Sc2VON2 (space group Immm)
functional: the RPA on formation and cohesion (on r2SCAN's orbitals)
formation energy by the RPA: -2.15 eV per atom

ScCuSi (space group P-62m)
functional: the RPA on formation and cohesion (on r2SCAN's orbitals)
formation energy by the RPA: -0.64 eV per atom
cohesive energy by the RPA: 4.53 eV per atom

PbIn2S4 (space group Pnma)
functional: the RPA on formation and cohesion (on r2SCAN's orbitals)
remark: from fcc In
formation energy by the RPA: -0.74 eV per atom

Zr2Sr3O7 (space group I4/mmm)
functional: the RPA on formation and cohesion (on r2SCAN's orbitals)
remark: from hcp Zr
formation energy by the RPA: -3.45 eV per atom

TaHf2C2N (space group P-3m1)
functional: the RPA on formation and cohesion (on r2SCAN's orbitals)
formation energy by the RPA: -1.26 eV per atom
cohesive energy by the RPA: 7.89 eV per atom

CaB2C2 (space group I4/mcm)
functional: the RPA on formation and cohesion (on r2SCAN's orbitals)
formation energy by the RPA: -0.42 eV per atom
cohesive energy by the RPA: 5.81 eV per atom

Rb2KZrSeClF4 (space group I4mm)
functional: the RPA on formation and cohesion (on r2SCAN's orbitals)
remark: from hcp Zr
formation energy by the RPA: -2.89 eV per atom

TiMnSi (space group Pnma)
functional: the RPA on formation and cohesion (on r2SCAN's orbitals)
remark: from hcp Ti and α-Mn
formation energy by the RPA: -0.58 eV per atom

Sr2ZnAsN (space group P21/m)
functional: the RPA on formation and cohesion (on r2SCAN's orbitals)
remark: from grey As
formation energy by the RPA: -0.95 eV per atom

ScLi3P2 (space group P-3m1)
functional: the RPA on formation and cohesion (on r2SCAN's orbitals)
formation energy by the RPA: -1.06 eV per atom
cohesive energy by the RPA: 3.54 eV per atom

MgSi2B12 (space group Cmc2_1)
functional: the RPA on formation and cohesion (on r2SCAN's orbitals)
formation energy by the RPA: -0.11 eV per atom
cohesive energy by the RPA: 5.27 eV per atom

Ca2Ge (space group Fm-3m)
functional: the RPA on formation and cohesion (on r2SCAN's orbitals)
formation energy by the RPA: -0.65 eV per atom
cohesive energy by the RPA: 2.98 eV per atom

Zn2Ca3S5 (space group P3m1)
functional: the RPA on formation and cohesion (on r2SCAN's orbitals)
formation energy by the RPA: -1.76 eV per atom
cohesive energy by the RPA: 3.81 eV per atom

NASICON lithium titanium phosphate
functional: the RPA on formation and cohesion (on r2SCAN's orbitals)
remark: from hcp Ti
formation energy by the RPA: -2.69 eV per atom

B6As (boron subarsenide) (space group Cmcm)
functional: the RPA on formation and cohesion (on r2SCAN's orbitals)
remark: from grey As
formation energy by the RPA: -0.20 eV per atom

Mg3(BO3)2 (magnesium orthoborate) (space group Pnnm)
functional: the RPA on formation and cohesion (on r2SCAN's orbitals)
formation energy by the RPA: -2.95 eV per atom
cohesive energy by the RPA: 5.68 eV per atom

ScY3P4 (space group Pm-3m)
functional: the RPA on formation and cohesion (on r2SCAN's orbitals)
formation energy by the RPA: -1.75 eV per atom
cohesive energy by the RPA: 5.51 eV per atom

Ti2RuCu2 (space group I4/mmm)
functional: the RPA on formation and cohesion (on r2SCAN's orbitals)
remark: from hcp Ti
formation energy by the RPA: -0.32 eV per atom

HgLiO (space group I4/mmm)
functional: the RPA on formation and cohesion (on r2SCAN's orbitals)
formation energy by the RPA: -1.19 eV per atom
cohesive energy by the RPA: 2.62 eV per atom

γ-copper(I) bromide (space group F-43m)
functional: the RPA on formation and cohesion (on r2SCAN's orbitals)
formation energy by the RPA: -0.46 eV per atom
cohesive energy by the RPA: 2.67 eV per atom
measured: formation enthalpy -104.6 kJ/mol (sphalerite), cohesive energy 133 kcal/mol (four-coordinate structure)

GaZn2CuS4 (space group I-4)
functional: the RPA on formation and cohesion (on r2SCAN's orbitals)
formation energy by the RPA: -0.88 eV per atom
cohesive energy by the RPA: 3.27 eV per atom

gamma-Be2BO3F
functional: the RPA on formation and cohesion (on r2SCAN's orbitals)
formation energy by the RPA: -3.05 eV per atom
cohesive energy by the RPA: 5.92 eV per atom

Rh6ScY4Ge6 (space group Im-3m)
functional: the RPA on formation and cohesion (on r2SCAN's orbitals)
formation energy by the RPA: -0.99 eV per atom
cohesive energy by the RPA: 5.59 eV per atom

HfTe (space group I4_1md)
functional: the RPA on formation and cohesion (on r2SCAN's orbitals)
formation energy by the RPA: -0.73 eV per atom
cohesive energy by the RPA: 5.02 eV per atom

cristobalite-like boron phosphate
functional: the RPA on formation and cohesion (on r2SCAN's orbitals)
formation energy by the RPA: -2.47 eV per atom
cohesive energy by the RPA: 5.60 eV per atom

Ca2SnS4 (space group P-4)
functional: the RPA on formation and cohesion (on r2SCAN's orbitals)
remark: from white Sn
formation energy by the RPA: -1.57 eV per atom

CrInF6 (space group R-3)
functional: the RPA on formation and cohesion (on r2SCAN's orbitals)
remark: from fcc In
formation energy by the RPA: -2.79 eV per atom

NbCoB (space group P-62m)
functional: the RPA on formation and cohesion (on r2SCAN's orbitals)
remark: from ferromagnetic hcp Co
formation energy by the RPA: -0.54 eV per atom

AgAlTe2 (silver aluminum telluride) (space group I-42d)
functional: the RPA on formation and cohesion (on r2SCAN's orbitals)
formation energy by the RPA: -0.48 eV per atom
cohesive energy by the RPA: 3.08 eV per atom

PtCs2H6 (space group Fm-3m)
functional: the RPA on formation and cohesion (on r2SCAN's orbitals)
formation energy by the RPA: -0.39 eV per atom

NaSbF6 (sodium hexafluoroantimonate) (space group R-3)
functional: the RPA on formation and cohesion (on r2SCAN's orbitals)
formation energy by the RPA: -2.63 eV per atom
cohesive energy by the RPA: 3.64 eV per atom
measured: NaSbF6 (Fm-3m): formation enthalpy -2060 kJ/mol (298 K)

BaK2Te2 (space group P-3m1)
functional: the RPA on formation and cohesion (on r2SCAN's orbitals)
formation energy by the RPA: -1.52 eV per atom